{"formula": "free-standing ZrO2 slab (parent phase: tetragonal P42/nmc, orientation: (001), cation layers: 8)", "case": "indices for (a, b, c) = (3.6, 3.6, 5.2) Å, 2 H2O(ads) per 26 Å² on each side", "xc": "PBEsol on r2SCAN+rVV10 geometries", "remark": "not checked against measurements", "energy of the crystal that it was cut from relative to the bulk monoclinic (P21/c) phase [meV per cation]": 78.7}
{"formula": "freestanding (010)-oriented antipolar Pbca HfO2 thin film with a thickness of 2 cation layers", "case": "Miller indices referred to a 10.0 × 5.2 × 5.0 Å cell, clean surface", "xc": "one-shot HSE06 on r2SCAN+rVV10 orbitals and geometries", "remark": "not checked against measurements", "energy of the crystal that it was cut from relative to the bulk monoclinic (P21/c) phase [meV per cation]": 56.9}